First-principles data

With DFT-HSE06, we obtain for Lu4 O9 Sr3 (R$\bar{3}$) a computed minimum direct band gap of 4.72 eV. With DD-RSH-CAM, as a correction to r²SCAN+rVV10, we obtain for chalcopyrite CuGaS$_{2}$ (110) an ionisation energy (DD-RSH-CAM) of 6.45 eV and an electron affinity (EA) from the DD-RSH-CAM hybrid functional of 3.65 eV. Calculations on Mo3 N1 Zn3 (311) (Fd$\bar{3}$m) with DFT-PBEsol yield a surface formation energy of 2.4 J/m2. Calculations on Li2 Ni1 O4 Sn1 (100) (I$\bar{4}$m2) with PET-MAD yield an E$_{ads}$(NH$_{3}$, molecular) (MLIP energies and geometries) of -0.92 eV. Calculations on Ce3 Pt3 Sb4 (I$\bar{4}$3d) with DFT-HSE06 yield a computed minimum direct band gap of 0.85 eV and a computed band gap including spin-orbit coupling of 0.57 eV. Experimentally, it has a band gap of 0.08 eV. With DFT-HSE06, we obtain for Ag2 Be1 S4 Si1 (Pc) a computed band gap E$_{g}$ of 3.6 eV. Calculations on Ga3 O2 Y6 (101) (I4/mmm) with r²SCAN+rVV10 yield an electron work function of 2.6 eV. With DFT-HSE06, we obtain for Ga2 Mg2 N4 Sr1 (C2/m) a computed band gap E$_{g}$ of 2.9 eV. Calculations on Na3 O1 P1 S3 (Cmc2$_{1}$) with DFT-HSE06 yield a computed band gap E$_{g}$ of 4.1 eV. With DFT-HSE06, we obtain for Sr16Ge15NbO48 (Fm-3m) a magnetic moment of 0.0 μ_B/atom. Calculations on As2 Li1 Pd7 (I4/mmm) with DFT-PBEsol yield an elastic shear modulus of 49 GPa and a Young's modulus E of 132 GPa. With r²SCAN+rVV10, we obtain for Ag2 Hg1 Se4 Si1 (001) (I$\bar{4}$2m) a surface formation energy of 0.3 J/m2. Calculations on Hf3 S6 Sc1 (001) (C2/m) with r²SCAN+rVV10 yield a surface formation energy of 0.9 J/m2. Calculations on Pt3 Te2 (10$\bar{1}$1) (R32) with RPBE yield a ΔE$_{ads}$(OH) at the RPBE level of 0.91 eV, a ΔE$_{ads}$(OOH) at the RPBE level of 4.01 eV and an E$_{ads}$(OH) − E$_{ads}$(OOH) (RPBE) of -3.103 eV. Calculations on O4 Sr1 W1 (P4/nbm) with r²SCAN+rVV10 yield a stabilisation energy of the self-trapped hole relative to the delocalised hole of 0.732 eV and a single-particle level of the hole polaron measured from the VBM of 2.03 eV. With GW (G0W0 from HSE06), we obtain for rutile SnO2 (P42/mnm) (start: HSE06) a computed band gap E$_{g}$ of 3.9 eV. Experiment gives SnO2 (P42/mnm) a band gap of 3.5 eV (n-type electrode). Calculations on B2 Ge2 Mg1 O8 (P$\bar{1}$) with r²SCAN+rVV10 yield a ρ$_{calc}$ of 4.35 g/cm3, an energy relative to the most stable decomposition products of 185 meV/atom and an E$_{coh}$ per atom of 5.67 eV per atom. Calculations on Sr7ZrSi6O21 (R-3) with r²SCAN, harmonic yield a lowest zone-center optical phonon frequency from r2SCAN (imaginary modes shown as negative) of -51 cm-1, a r2SCAN maximum zone-center phonon frequency without the nonanalytic correction of 1058 cm-1, a minimum r2SCAN phonon frequency at cell-doubling zone-boundary points (negative if imaginary) of -27 cm-1, a frequency of the most unstable phonon mode from r2SCAN (negative, or 0 if all modes are stable) of -51 cm-1 and an ω$_{max}$ (r2SCAN) of 1070 cm-1. With the study of a defect (r²SCAN+rVV10, against HSE06's band edges), we obtain for a Tl-on-In substitution in wurtzite InSb (P6$_{3}$mc) a defect formation energy for a midgap Fermi level, minimized over the allowed atomic chemical potentials of 0.36 eV. Calculations on a neutral O vacancy in Al5 La3 O12 (Ia$\bar{3}$d) with DFT-HSE06 yield a change in net spin moment caused by a single vacancy of 0.00 Bohr magnetons. Calculations on Br1 Cd1 H1 S1 (P6$_{3}$mc) with r²SCAN+rVV10 yield a ρ$_{calc}$ of 4.34 g/cm3, an energy relative to the most stable decomposition products of 13 meV/atom and an E$_{coh}$ per atom of 2.70 eV per atom. Calculations on Ag1 As1 Se2 (R$\bar{3}$m) with DFT-r2SCAN yield a ρ$_{calc}$ of 6.59 g/cm3, an energy relative to the most stable decomposition products of 69 meV/atom and an E$_{coh}$ per atom of 2.78 eV per atom. With DFT-r2SCAN, we obtain for Ag16 Cu8 O32 Os1 P7 (100) (P1) (remark: may be polar) a surface formation energy of 0.5 J/m2. With derived from a search for surface states (r²SCAN), we obtain for Be1 P4 Si2 Zn1 (I$\bar{4}$) (remark: may differ on a face or cut of like energy) a bulk bandgap retention at the surface with a semilocal functional of 55 %.